[LAK] (0001)-oriented rhombohedral Mg3Bi2 surface (R-3c), 17.2-Å-thick slab: E_vac − E_VBM = 5.0 eV
[r2SCAN+SOC] (100)-oriented tetragonal NaBaAgSnSe4 surface (I-4), 3.7-Å-thick slab: E_vac − E_VBM = 6.0 eV